According to HSE06 with spin–orbit coupling, CuZn2GaTe4 in I-42m, #121 has an electrical conductivity per relaxation time σ/τ of the undoped material at 900 K of 0.00048 ×10¹⁸ per Ω m s.

According to r2SCAN with spin–orbit coupling, NaPdPS4 in I4/mcm, #140 (remark: The undoped crystal's own electrons and holes change the coefficient by 10 μV/K or more up to 10¹⁸ per cm³ at 900 K, and the second set's often at heavier doping and lower temperature too. Those values hang on the gap, and on giving electrons and holes the same relaxation time. r2SCAN usually makes a gap too narrow. HSE06 gives these bands a gap of 2.25 eV) has an a-axis electrical conductivity per relaxation time σ/τ of the undoped material at 900 K of 0.0017 ×10¹⁸ per Ω m s and a ratio of c-axis electrical conductivity to relaxation time at 900 K without doping of 0.0047 ×10¹⁸ per Ω m s.

According to hybrid DFT (HSE06), TmMgGa in P-62m has an a-axis electrical conductivity per relaxation time σ/τ of the undoped material at 300 K of 49 ×10¹⁸ per Ω m s, an a-axis electrical conductivity per relaxation time σ/τ of the undoped material at 600 K of 51 ×10¹⁸ per Ω m s, an a-axis electrical conductivity per relaxation time σ/τ of the undoped material at 900 K of 53 ×10¹⁸ per Ω m s, a ratio of c-axis electrical conductivity to relaxation time at 300 K without doping of 120 ×10¹⁸ per Ω m s, a ratio of c-axis electrical conductivity to relaxation time at 600 K without doping of 120 ×10¹⁸ per Ω m s and a ratio of c-axis electrical conductivity to relaxation time at 900 K without doping of 120 ×10¹⁸ per Ω m s.

According to r2SCAN with spin–orbit coupling, ordered ZnTe0.5Se0.5 in Cm, #8 has an electrical conductivity per relaxation time σ/τ of the undoped material at 900 K of 0.00041 ×10¹⁸ per Ω m s.

According to HSE06 with spin–orbit coupling, LiYGa4 in P-6m2, #187 has an electrical conductivity per relaxation time σ/τ of the undoped material at 300 K of 72 ×10¹⁸ per Ω m s, an electrical conductivity per relaxation time σ/τ of the undoped material at 600 K of 75 ×10¹⁸ per Ω m s and an electrical conductivity per relaxation time σ/τ of the undoped material at 900 K of 79 ×10¹⁸ per Ω m s.

At the r2SCAN with spin–orbit coupling level, Ba6BiP3 in P21/m, #11 (remark: The undoped crystal's own electrons and holes change the coefficient by 10 μV/K or more up to 10¹⁸ per cm³ at 600 K and up to 10¹⁹ at 900 K, and the second set's often at heavier doping and lower temperature too. Those values hang on the gap, and on giving electrons and holes the same relaxation time. r2SCAN usually makes a gap too narrow. HSE06 gives these bands a gap of 0.78 eV) shows a smallest eigenvalue of the σ/τ tensor at zero doping and 300 K of 1.1e-05 ×10¹⁸ per Ω m s, a smallest eigenvalue of the σ/τ tensor at zero doping and 600 K of 0.0051 ×10¹⁸ per Ω m s and a smallest eigenvalue of the σ/τ tensor at zero doping and 900 K of 0.045 ×10¹⁸ per Ω m s.

According to r2SCAN with spin–orbit coupling, Ru2B3 in P63/mmc, #194 (remark: The undoped crystal's own electrons and holes change the coefficient by 10 μV/K or more up to 10²¹ per cm³ at 300 K, up to 10²¹ at 600 K and up to 10²¹ at 900 K, and the second set's often at heavier doping and lower temperature too. Those values hang on the overlap, and on giving electrons and holes the same relaxation time. r2SCAN can close a real gap) has an electrical conductivity per relaxation time σ/τ of the undoped material at 300 K of 490 ×10¹⁸ per Ω m s, an electrical conductivity per relaxation time σ/τ of the undoped material at 600 K of 490 ×10¹⁸ per Ω m s and an electrical conductivity per relaxation time σ/τ of the undoped material at 900 K of 500 ×10¹⁸ per Ω m s.

At the r2SCAN with spin–orbit coupling level, Cu2HgGeSe2S2 in C2, #5 (remark: The undoped crystal's own electrons and holes change the coefficient by 10 μV/K or more up to 10¹⁹ per cm³ at 300 K, up to 10²⁰ at 600 K and up to 10²⁰ at 900 K, and the second set's often at heavier doping and lower temperature too. Those values, of which some even have their sign reversed, hang on the gap, and on giving electrons and holes the same relaxation time. r2SCAN usually makes a gap too narrow. HSE06 gives these bands a gap of 0.74 eV) shows an electrical conductivity per relaxation time σ/τ of the undoped material at 300 K of 0.26 ×10¹⁸ per Ω m s, an electrical conductivity per relaxation time σ/τ of the undoped material at 600 K of 1.1 ×10¹⁸ per Ω m s and an electrical conductivity per relaxation time σ/τ of the undoped material at 900 K of 2.6 ×10¹⁸ per Ω m s.